Relaxed structures from a DFT study of O on C's site at the C core of the Frank partial of vacancy type in SiC (P63mc)

They can include metastable forms and reference structures, such as a clean host or a free molecule. Learned potentials proposed many of the starting structures, and made any amorphous part.

The defect in the dipole's cell (C359OSi360), relaxed in r2SCAN:
720
Lattice="15.9459 -19.0004 0.0069 16.0182 19.0004 0.1043 0 0 12.3107" pbc="T T T"
C 15.937 -9.075 0.032
C 14.195 -6.488 0.047
C 5.412 4.807 0.045
Si 21.268 -10.88 0.056
C 21.253 -8.991 0.06
Si 19.474 -8.432 0.054
Si 24.8 -8.033 0.069
C 19.48 -6.544 0.074
Si 15.98 -5.929 0.067
Si 21.234 -5.862 0.078
C 16.027 -4.058 0.104
C 21.25 -3.996 0.097
C 10.705 -3.711 0.059
Si 17.791 -3.436 0.111
Si 12.541 -3.334 0.099
Si 21.249 3.988 0.147
C 10.689 5.615 0.13
Si 7.119 5.749 0.085
C 21.277 5.849 0.105
C 16.01 5.929 0.126
Si 12.461 6.379 0.125
Si 17.771 6.568 0.116
C 7.129 7.662 0.078
C 12.471 8.258 0.102
C 17.768 8.46 0.09
Si 10.665 8.695 0.093
Si 15.992 9.075 0.091
C 10.665 10.573 0.069
C 17.868 -1.563 0.151
C 12.677 -1.506 0.185
Si 10.962 -0.866 0.233
Si 16.127 -0.934 0.161
Si 21.355 -0.912 0.152
C 16.118 0.931 0.193
Si 14.381 1.551 0.207
Si 19.536 1.551 0.223
C 8.915 2.873 0.173
C 14.29 3.411 0.166
C 19.492 3.421 0.157
Si 10.719 3.755 0.172
Si 16.03 4.056 0.155
C 11.003 0.927 0.288
C 21.274 0.917 0.305
Si 9.169 1.014 0.4
Si 6.233 0.113 1.006
C 4.412 -0.47 1.323
C 25.259 0.462 1.344
Si 7.966 -5.23 1.45
C 7.989 -3.325 1.381
C 2.599 -2.943 1.434
Si 4.419 -2.361 1.403
Si 0.788 0.318 1.416
C 16.799 -16.757 1.468
C 18.628 -14.201 1.527
C 13.237 -14.038 1.499
Si 15.037 -13.489 1.514
C 15.045 -11.57 1.545
C 9.732 -11.101 1.515
Si 13.288 -10.823 1.535
C 7.945 -8.392 1.496
Si 11.514 -8.148 1.534
C 6.162 -5.685 1.468
Si 24.226 -1.1 1.54
C 30.891 -0.308 1.532
Si 27.187 0.532 1.476
Si 2.686 2.877 1.463
Si 14.968 16.751 1.55
Si 20.418 -13.515 1.557
C 20.406 -11.58 1.585
Si 18.611 -10.994 1.568
C 18.598 -9.093 1.586
C 13.267 -8.931 1.553
C 23.926 -8.735 1.608
Si 16.83 -8.455 1.579
Si 22.118 -8.297 1.602
C 16.843 -6.566 1.604
C 22.116 -6.43 1.614
C 11.519 -6.266 1.55
Si 18.608 -5.933 1.615
Si 13.337 -5.831 1.587
Si 23.864 -5.705 1.604
C 18.643 -4.061 1.643
C 13.394 -3.981 1.633
C 23.841 -3.886 1.6
Si 15.177 -3.416 1.648
Si 20.393 -3.402 1.644
Si 9.805 -3.01 1.597
Si 25.495 -2.973 1.594
C 29.107 -2.933 1.565
C 27.369 2.52 1.56
Si 29.193 3.026 1.572
Si 23.879 3.799 1.575
C 23.935 5.645 1.586
Si 25.756 6.002 1.599
Si 20.416 6.505 1.642
C 9.808 8.012 1.64
Si 7.986 8.39 1.616
C 15.124 8.422 1.636
C 20.418 8.387 1.619
Si 23.995 8.72 1.605
Si 13.332 8.945 1.635
Si 18.655 9.072 1.624
C 13.32 10.844 1.611
C 18.639 10.969 1.604
Si 11.512 11.306 1.607
Si 22.201 11.408 1.597
Si 16.853 11.624 1.603
C 11.495 13.219 1.592
C 16.829 13.539 1.58
Si 13.216 14.089 1.581
Si 18.624 14.149 1.57
C 15.27 -1.551 1.697
C 20.487 -1.541 1.685
Si 13.54 -0.914 1.721
Si 18.727 -0.936 1.694
Si 16.954 1.562 1.732
C 11.674 3.326 1.713
C 16.894 3.438 1.697
C 22.093 3.359 1.69
Si 8.124 3.478 1.717
Si 13.409 3.992 1.7
Si 18.64 4.054 1.692
C 8.074 5.315 1.654
C 13.373 5.844 1.669
C 18.641 5.929 1.659
Si 9.804 6.144 1.664
Si 15.127 6.536 1.661
C 9.928 -1.176 1.8
C 13.553 0.929 1.752
C 18.692 0.928 1.752
Si 11.81 1.507 1.8
O 6.502 2.912 1.799
Si 22.166 1.514 1.883
C 8.725 -0.051 2.015
C 7.229 -0.507 2.513
Si 24.479 1.275 2.831
Si 7.161 -2.498 2.861
C 1.723 -0.323 2.943
Si 3.582 0.285 2.889
C 14.049 -16.691 3.001
Si 15.885 -16.098 3.008
C 15.921 -14.172 3.048
Si 12.385 -13.298 3.042
Si 8.847 -7.851 3.034
C 8.831 -5.952 3.007
Si 5.31 -4.957 2.998
C 5.334 -3.019 2.952
C 28.061 -0.269 3.037
C 3.674 2.259 2.968
Si 17.72 -13.552 3.067
C 17.722 -11.632 3.101
C 12.386 -11.384 3.069
Si 15.945 -10.968 3.09
Si 21.26 -10.866 3.136
Si 10.639 -10.57 3.057
C 15.936 -9.072 3.11
C 21.25 -8.982 3.137
C 10.601 -8.679 3.066
Si 14.178 -8.365 3.099
Si 19.47 -8.426 3.131
Si 24.8 -8.031 3.148
C 14.194 -6.487 3.124
C 24.799 -6.161 3.143
Si 15.979 -5.927 3.145
Si 10.658 -5.571 3.086
Si 26.521 -5.262 3.138
C 10.703 -3.706 3.134
Si 22.989 -3.312 3.139
C 26.491 -3.333 3.13
Si 28.157 -2.331 3.099
C 23.153 -1.417 3.112
Si 29.963 0.356 3.068
Si 5.436 3.088 3.141
C 24.7 3.093 3.093
Si 26.547 3.325 3.109
C 5.372 4.974 3.142
C 26.605 5.246 3.133
Si 23.076 6.327 3.137
C 23.078 8.201 3.142
C 21.303 10.841 3.139
C 15.973 10.977 3.149
Si 14.175 11.553 3.145
Si 19.537 11.579 3.138
C 14.145 13.494 3.124
C 19.524 13.496 3.114
Si 15.926 14.184 3.115
C 15.899 16.115 3.092
Si 17.725 16.742 3.073
C 19.478 -6.54 3.152
Si 21.233 -5.86 3.156
C 16.027 -4.057 3.181
C 21.25 -3.995 3.175
Si 17.791 -3.435 3.188
Si 12.542 -3.334 3.175
C 17.868 -1.562 3.228
Si 16.127 -0.934 3.237
Si 21.355 -0.912 3.23
C 9.011 2.896 3.229
C 14.291 3.411 3.243
C 19.492 3.421 3.235
Si 21.249 3.988 3.224
Si 16.031 4.056 3.233
C 10.703 5.622 3.209
Si 7.128 5.808 3.18
C 21.277 5.849 3.183
C 16.011 5.929 3.204
Si 12.468 6.384 3.207
Si 17.771 6.569 3.194
C 7.128 7.694 3.163
C 12.473 8.261 3.181
C 17.769 8.46 3.169
Si 10.667 8.699 3.176
Si 21.322 8.952 3.153
Si 15.992 9.076 3.171
C 10.666 10.576 3.151
C 12.681 -1.508 3.26
Si 10.968 -0.868 3.306
C 16.118 0.931 3.27
Si 14.381 1.551 3.282
Si 19.536 1.551 3.301
Si 10.755 3.764 3.25
C 11.028 0.921 3.364
C 21.273 0.917 3.383
Si 9.208 1.034 3.452
Si 6.341 0.24 4.243
C 4.49 -0.357 4.406
C 25.259 0.462 4.422
C 16.808 -16.751 4.534
C 6.164 -5.679 4.545
Si 7.967 -5.222 4.524
C 7.991 -3.311 4.457
C 2.626 -2.905 4.512
Si 4.455 -2.311 4.48
Si 0.797 0.323 4.492
Si 2.695 2.888 4.54
C 18.625 -14.189 4.607
C 13.238 -14.038 4.576
Si 15.036 -13.488 4.591
C 15.045 -11.569 4.622
C 9.732 -11.1 4.592
Si 13.288 -10.822 4.613
C 13.266 -8.93 4.63
C 7.945 -8.39 4.572
Si 11.514 -8.147 4.611
C 11.518 -6.265 4.626
C 29.109 -2.931 4.643
Si 24.226 -1.1 4.618
C 30.897 -0.304 4.609
Si 27.187 0.532 4.554
C 6.363 2.331 4.568
C 27.37 2.521 4.637
Si 29.194 3.026 4.649
Si 18.638 14.169 4.647
Si 14.972 16.755 4.628
Si 20.394 -13.46 4.669
C 20.396 -11.55 4.678
Si 18.602 -10.98 4.651
C 18.594 -9.085 4.664
C 23.926 -8.732 4.689
Si 16.826 -8.451 4.657
Si 22.118 -8.295 4.682
C 16.841 -6.563 4.681
C 22.116 -6.429 4.693
Si 18.607 -5.932 4.694
Si 13.337 -5.831 4.664
Si 23.865 -5.705 4.683
C 18.643 -4.06 4.721
C 13.395 -3.981 4.71
C 23.842 -3.885 4.678
Si 15.179 -3.416 4.725
Si 20.393 -3.401 4.722
Si 9.81 -3.008 4.674
Si 25.495 -2.972 4.672
Si 8.056 3.338 4.739
Si 23.879 3.799 4.653
C 8.038 5.245 4.718
C 23.935 5.645 4.664
C 13.377 5.844 4.749
C 18.641 5.929 4.737
Si 25.756 6.002 4.676
Si 9.787 6.114 4.739
Si 15.129 6.537 4.741
Si 20.416 6.506 4.72
C 9.8 7.996 4.716
Si 7.986 8.395 4.702
C 15.125 8.423 4.715
C 20.418 8.387 4.697
Si 23.995 8.721 4.682
Si 13.333 8.946 4.715
Si 18.656 9.074 4.702
C 13.32 10.845 4.69
C 18.641 10.972 4.682
Si 11.513 11.307 4.686
Si 22.203 11.412 4.674
Si 16.858 11.631 4.681
C 11.496 13.22 4.671
C 16.84 13.553 4.658
Si 13.217 14.091 4.66
C 15.272 -1.552 4.774
C 20.487 -1.541 4.763
Si 13.544 -0.915 4.797
Si 18.727 -0.936 4.772
C 13.561 0.928 4.831
C 18.691 0.928 4.829
Si 16.953 1.562 4.809
C 11.687 3.325 4.795
C 16.894 3.438 4.775
C 22.093 3.359 4.768
Si 13.416 3.992 4.781
Si 18.641 4.054 4.77
C 9.943 -1.175 4.875
Si 11.82 1.507 4.88
Si 22.166 1.514 4.961
C 8.756 -0.06 5.097
C 7.272 -0.548 5.641
Si 24.479 1.276 5.908
C 5.344 -3.005 6.03
Si 7.176 -2.507 5.951
C 1.721 -0.325 6.022
Si 3.569 0.304 5.982
C 14.051 -16.692 6.076
Si 15.887 -16.097 6.086
C 15.919 -14.173 6.126
Si 17.715 -13.554 6.15
Si 12.386 -13.298 6.12
C 12.386 -11.384 6.147
Si 10.639 -10.57 6.135
C 10.601 -8.679 6.143
Si 8.847 -7.851 6.11
C 8.832 -5.952 6.083
Si 5.313 -4.951 6.076
C 28.061 -0.268 6.114
Si 29.965 0.356 6.145
C 3.598 2.24 6.075
Si 5.408 2.926 6.122
C 17.718 -11.634 6.18
Si 15.943 -10.968 6.169
Si 21.265 -10.866 6.221
C 15.935 -9.072 6.188
C 21.253 -8.983 6.219
Si 14.178 -8.365 6.177
Si 19.471 -8.427 6.211
Si 24.8 -8.031 6.228
C 14.195 -6.487 6.202
C 19.479 -6.541 6.23
C 24.8 -6.162 6.221
Si 15.98 -5.927 6.223
Si 21.234 -5.861 6.235
Si 10.66 -5.571 6.163
Si 26.521 -5.262 6.216
C 10.706 -3.707 6.21
Si 22.988 -3.312 6.217
C 26.491 -3.333 6.208
Si 28.158 -2.331 6.177
C 23.152 -1.417 6.19
C 24.701 3.093 6.17
Si 26.547 3.325 6.186
C 5.384 4.892 6.18
C 26.605 5.246 6.211
Si 7.12 5.764 6.245
Si 23.076 6.327 6.214
C 7.127 7.669 6.235
C 23.077 8.201 6.219
C 17.769 8.461 6.246
Si 21.322 8.953 6.23
Si 15.993 9.078 6.248
C 10.665 10.57 6.228
C 21.304 10.843 6.216
C 15.975 10.981 6.225
Si 14.176 11.554 6.223
Si 19.539 11.583 6.215
C 14.147 13.496 6.201
C 19.528 13.504 6.191
Si 15.929 14.187 6.193
C 15.903 16.117 6.169
Si 17.728 16.749 6.154
C 16.028 -4.057 6.259
C 21.25 -3.995 6.253
Si 17.791 -3.436 6.267
Si 12.546 -3.336 6.253
C 17.869 -1.563 6.306
C 12.688 -1.51 6.338
Si 16.128 -0.935 6.315
Si 21.355 -0.912 6.308
C 16.12 0.93 6.348
C 8.996 2.874 6.292
C 14.294 3.41 6.324
C 19.491 3.421 6.313
Si 10.739 3.752 6.321
Si 21.249 3.988 6.302
Si 16.033 4.056 6.312
C 10.694 5.611 6.283
C 21.277 5.849 6.261
C 16.012 5.929 6.283
Si 12.462 6.379 6.282
Si 17.772 6.569 6.272
C 12.47 8.257 6.258
Si 10.663 8.69 6.252
Si 10.977 -0.87 6.385
C 11.037 0.919 6.444
Si 14.384 1.55 6.362
Si 19.536 1.551 6.379
C 21.273 0.917 6.46
Si 9.217 1.025 6.537
Si 6.351 0.226 7.347
C 7.998 -3.323 7.537
C 4.491 -0.36 7.486
C 25.259 0.461 7.499
C 16.79 -16.755 7.621
C 7.945 -8.392 7.648
C 6.165 -5.68 7.622
Si 7.971 -5.229 7.603
C 2.627 -2.905 7.591
Si 4.457 -2.311 7.561
Si 0.791 0.321 7.572
Si 27.187 0.532 7.631
C 6.353 2.288 7.638
Si 2.671 2.876 7.627
C 18.623 -14.201 7.684
C 13.238 -14.039 7.655
Si 15.037 -13.49 7.671
Si 20.41 -13.513 7.729
C 15.045 -11.571 7.701
C 20.404 -11.583 7.748
C 9.733 -11.101 7.67
Si 18.609 -10.995 7.728
Si 13.288 -10.823 7.691
C 18.598 -9.094 7.742
C 13.267 -8.931 7.708
Si 16.83 -8.456 7.735
Si 11.515 -8.148 7.689
C 11.52 -6.266 7.703
Si 13.338 -5.832 7.742
Si 25.495 -2.972 7.749
C 29.109 -2.932 7.72
Si 24.225 -1.1 7.696
C 30.894 -0.307 7.687
C 27.37 2.52 7.713
Si 29.194 3.026 7.726
Si 23.879 3.799 7.73
C 23.935 5.645 7.741
C 11.496 13.218 7.747
C 16.841 13.554 7.736
Si 13.217 14.09 7.737
Si 18.639 14.17 7.726
Si 14.971 16.754 7.705
C 23.926 -8.74 7.766
Si 22.119 -8.299 7.762
C 16.843 -6.566 7.759
C 22.117 -6.432 7.771
Si 18.608 -5.934 7.772
Si 23.864 -5.706 7.761
C 18.643 -4.061 7.8
C 13.396 -3.983 7.788
C 23.841 -3.886 7.756
Si 15.179 -3.417 7.803
Si 20.393 -3.402 7.8
Si 9.815 -3.014 7.752
C 20.487 -1.542 7.841
Si 8.04 3.312 7.804
C 22.093 3.358 7.845
Si 18.64 4.054 7.848
C 8.033 5.224 7.79
C 13.373 5.842 7.825
C 18.641 5.929 7.814
Si 25.757 6.002 7.754
Si 9.78 6.103 7.814
Si 15.127 6.536 7.817
Si 20.416 6.506 7.798
C 9.799 7.987 7.793
Si 7.984 8.382 7.775
C 15.124 8.422 7.791
C 20.418 8.387 7.774
Si 23.995 8.72 7.758
Si 13.331 8.944 7.791
Si 18.656 9.074 7.779
C 13.32 10.843 7.766
C 18.641 10.972 7.758
Si 11.512 11.303 7.763
Si 22.203 11.411 7.751
Si 16.859 11.631 7.758
C 15.274 -1.553 7.852
Si 13.546 -0.916 7.877
Si 18.727 -0.936 7.85
C 13.561 0.927 7.911
C 18.691 0.928 7.908
Si 16.953 1.561 7.888
C 11.679 3.322 7.87
C 16.893 3.438 7.855
Si 13.409 3.99 7.858
C 9.949 -1.182 7.95
Si 11.82 1.505 7.961
Si 22.166 1.514 8.038
C 8.761 -0.073 8.178
C 7.283 -0.577 8.721
Si 7.182 -2.526 9.033
Si 24.479 1.275 8.986
C 5.345 -3.013 9.108
C 1.716 -0.33 9.101
Si 3.566 0.297 9.065
C 14.045 -16.693 9.156
Si 15.88 -16.101 9.168
C 15.92 -14.176 9.206
Si 17.723 -13.562 9.23
Si 12.386 -13.299 9.198
C 12.386 -11.386 9.225
Si 15.947 -10.972 9.247
Si 10.64 -10.571 9.212
C 10.603 -8.681 9.221
Si 8.849 -7.857 9.186
C 8.836 -5.963 9.158
Si 10.661 -5.576 9.241
Si 5.313 -4.957 9.154
C 28.058 -0.269 9.191
Si 29.959 0.354 9.222
C 3.594 2.23 9.156
Si 5.41 2.904 9.191
C 24.701 3.093 9.247
C 15.9 16.114 9.246
Si 17.725 16.745 9.232
C 17.722 -11.641 9.259
Si 21.267 -10.888 9.296
C 15.937 -9.075 9.266
C 21.253 -8.996 9.295
Si 14.179 -8.367 9.255
Si 19.474 -8.434 9.288
Si 24.8 -8.035 9.304
C 14.195 -6.488 9.28
C 19.48 -6.545 9.308
C 24.8 -6.165 9.298
Si 15.98 -5.929 9.301
Si 21.234 -5.862 9.312
Si 26.52 -5.264 9.292
C 16.027 -4.058 9.338
C 21.25 -3.996 9.33
C 10.71 -3.712 9.288
Si 17.791 -3.436 9.345
Si 12.547 -3.338 9.331
Si 22.988 -3.313 9.294
C 26.49 -3.334 9.284
Si 28.156 -2.332 9.254
C 23.152 -1.417 9.267
Si 26.547 3.324 9.264
C 5.391 4.865 9.255
C 26.605 5.246 9.288
Si 7.121 5.75 9.317
C 21.277 5.849 9.338
Si 23.076 6.327 9.292
Si 17.771 6.568 9.349
C 7.131 7.657 9.311
C 23.078 8.201 9.297
C 12.469 8.255 9.335
C 17.768 8.46 9.323
Si 10.662 8.686 9.328
Si 21.322 8.951 9.307
Si 15.992 9.076 9.325
C 10.664 10.568 9.304
C 21.304 10.84 9.292
C 15.974 10.979 9.301
Si 14.175 11.553 9.299
Si 19.538 11.581 9.293
C 14.146 13.494 9.278
C 19.527 13.5 9.269
Si 15.928 14.185 9.271
C 17.868 -1.563 9.385
C 12.689 -1.512 9.416
Si 16.127 -0.935 9.395
Si 21.355 -0.912 9.386
C 16.118 0.931 9.428
Si 14.38 1.55 9.442
C 8.989 2.865 9.371
C 14.287 3.41 9.403
C 19.492 3.421 9.391
Si 10.729 3.748 9.395
Si 21.249 3.988 9.38
Si 16.028 4.055 9.39
C 10.69 5.608 9.36
C 16.01 5.928 9.36
Si 12.458 6.377 9.358
Si 10.977 -0.874 9.463
C 11.033 0.915 9.523
C 21.273 0.917 9.538
Si 19.536 1.551 9.456
Si 9.21 1.015 9.62
Si 6.37 0.177 10.403
C 8.006 -3.358 10.606
Si 4.453 -2.325 10.638
C 4.488 -0.377 10.566
Si 0.78 0.314 10.648
C 25.258 0.461 10.577
C 16.789 -16.762 10.7
C 13.237 -14.039 10.732
Si 15.037 -13.491 10.748
C 9.733 -11.101 10.748
C 7.946 -8.393 10.727
C 6.165 -5.689 10.699
Si 7.974 -5.246 10.676
C 2.621 -2.913 10.668
Si 27.186 0.531 10.709
C 6.38 2.25 10.687
Si 2.678 2.864 10.708
C 18.63 -14.215 10.768
Si 20.43 -13.556 10.822
C 15.045 -11.572 10.778
C 20.411 -11.605 10.828
Si 18.616 -11.004 10.805
Si 13.289 -10.824 10.769
C 18.602 -9.1 10.82
C 13.267 -8.932 10.786
C 23.926 -8.742 10.842
Si 16.832 -8.459 10.812
Si 22.119 -8.302 10.837
Si 11.514 -8.149 10.767
C 16.844 -6.568 10.837
C 22.117 -6.433 10.848
C 11.519 -6.267 10.783
Si 18.608 -5.935 10.849
Si 13.337 -5.832 10.821
Si 23.864 -5.706 10.837
C 23.841 -3.887 10.833
Si 9.815 -3.023 10.83
Si 25.495 -2.973 10.826
C 29.105 -2.934 10.797
Si 24.226 -1.101 10.773
C 30.886 -0.31 10.762
C 27.369 2.52 10.793
Si 29.192 3.025 10.805
Si 23.879 3.799 10.808
C 23.935 5.645 10.819
Si 25.756 6.002 10.832
Si 23.996 8.72 10.837
C 13.319 10.842 10.843
C 18.64 10.969 10.835
Si 11.512 11.304 10.838
Si 22.202 11.406 10.828
Si 16.857 11.628 10.836
C 11.495 13.218 10.824
C 16.837 13.549 10.813
Si 13.215 14.088 10.813
Si 18.635 14.163 10.804
Si 14.966 16.75 10.782
C 18.643 -4.062 10.877
C 13.394 -3.982 10.868
Si 15.178 -3.417 10.882
Si 20.393 -3.402 10.877
C 15.27 -1.552 10.931
C 20.487 -1.542 10.918
Si 18.727 -0.936 10.928
Si 8.025 3.313 10.876
C 16.894 3.438 10.931
C 22.094 3.359 10.923
Si 13.401 3.99 10.938
Si 18.64 4.054 10.925
C 8.033 5.223 10.868
C 13.37 5.841 10.902
C 18.641 5.929 10.892
Si 9.779 6.104 10.891
Si 15.125 6.535 10.894
Si 20.416 6.505 10.875
C 9.8 7.988 10.872
Si 7.984 8.38 10.851
C 15.123 8.421 10.868
C 20.418 8.386 10.851
Si 13.331 8.943 10.867
Si 18.655 9.072 10.856
C 9.948 -1.189 11.027
Si 13.541 -0.914 10.956
C 13.554 0.929 10.99
C 18.692 0.928 10.985
Si 11.809 1.505 11.042
Si 16.954 1.562 10.966
C 11.661 3.322 10.953
Si 22.166 1.514 11.116
C 8.746 -0.1 11.261
C 7.283 -0.68 11.743
Si 7.176 -2.559 12.086
Si 3.531 0.253 12.143
Si 24.479 1.275 12.064
C 14.047 -16.693 12.235
Si 15.883 -16.101 12.245
C 8.832 -5.958 12.242
Si 5.307 -4.967 12.228
C 5.334 -3.035 12.183
C 1.692 -0.348 12.172
C 3.582 2.184 12.242
C 15.92 -14.175 12.282
Si 17.721 -13.56 12.303
Si 12.385 -13.299 12.276
C 17.721 -11.64 12.334
C 12.386 -11.385 12.302
Si 15.946 -10.971 12.323
Si 10.639 -10.571 12.29
C 10.602 -8.68 12.299
Si 14.179 -8.366 12.332
Si 8.847 -7.855 12.267
Si 10.659 -5.575 12.321
Si 28.156 -2.333 12.332
C 23.152 -1.417 12.345
C 28.059 -0.27 12.27
Si 29.96 0.354 12.301
Si 5.457 2.643 12.295
C 24.7 3.093 12.326
Si 26.547 3.324 12.342
C 19.522 13.491 12.346
Si 15.922 14.179 12.348
C 15.891 16.106 12.323
Si 17.712 16.728 12.309
C 24.799 -6.163 12.375
Si 26.521 -5.264 12.37
Si 22.988 -3.313 12.371
C 26.491 -3.334 12.362
C 26.605 5.246 12.366
Si 23.076 6.327 12.37
C 23.078 8.2 12.375
Si 21.322 8.951 12.386
C 21.303 10.839 12.371
C 15.972 10.976 12.378
Si 14.174 11.551 12.377
Si 19.536 11.576 12.37
C 14.142 13.491 12.355
